compound, symmetry, case, method, density of electronic states g(E) within roughly 0.4 eV on either side of the Fermi level [states/eV per atom]
Si₅C, "P2/m, #10", "neutral Vac_Si center (site 5 of 5), calculated in a cell of 48 atoms", r2SCAN, 0.114
Ti4AlC3, P63/mmc, -, LDA, 0.297
calcium copper nickel arsenide Ca₃Cu₂Ni₂As₄, "P-3m1, #164", "neutral Vac_Cu center, calculated in a cell of 33 atoms", LDA, 0.430
Pd-Cu-In compound Pd₅CuIn₂, "Pbam, #55", "neutral Nᵢ center, calculated in a cell of 32 atoms", r2SCAN, 0.321
La-Ni-Au-Sn compound LaNiAuSn₂, "Cmme, #67", "Bi_Sn center (5-fold site), substitution level 1/12", HSE12, 0.287
Zr3InB, Pm-3m, "C substituting for B, 25% C", HSE06, 0.422
La-Ir compound La₇Ir₃, "P6₃mc, #186", -, HSEsol, 0.874
Pd-Ta-In compound Pd₈TaIn₇, "Fd-3m, #227", distant pair, r2SCAN, 0.473